Q: What does r2SCAN+rVV10 give for the reaction Ta(NtBu)(NMe2)3 → Ta(NMe2)3* + NtBu* (Ta(NtBu)(NMe2)3 = (tert-butylimido)tris(dimethylamido)tantalum) on bare (110) face of tungsten (slab cell with a surface area of 1.13 nm²) (remark: crowded by its periodic images)?
A: The d_TS(Ta–N) of the bond cleaved in the reaction is 2.62 Å and the lower bound on the saddle-point imaginary frequency is 86 cm^-1.

Task: estimate the r2SCAN+rVV10 result for the reaction O-TaCl4* + NH3 → O-TaCl3(NH2)* + HCl (co-reactant's ligand exchange; following O-H* + TaCl5 → O-TaCl4* + HCl; the grafted Ta is bonded to one O and one OH of the surface) on α-cristobalite SiO2(101) with single silanols (one OH per surface Si) at 4.9 per nm² (lateral cell area of 1.63 nm²).
Answer: TS distance between the Ta and N atoms that become bonded 1.98 Å, TS distance between the H and O atoms that become bonded 0.97 Å, TS distance between the H and Cl atoms that become bonded 1.52 Å, d(N–H) at the TS (bond cleaved) 2.68 Å, d(O–H) at the TS (bond cleaved) 1.25 Å and d(Ta–Cl) at the TS (bond cleaved) 2.69 Å